Computed values

Crystal; Space group; Functional; Resistivity at 300 K [μΩ cm]
tetragonal NaRu4O8; I4/m; PBEsol; 198.8
La2PtSi3; P6/mmm; r2SCAN; 75.5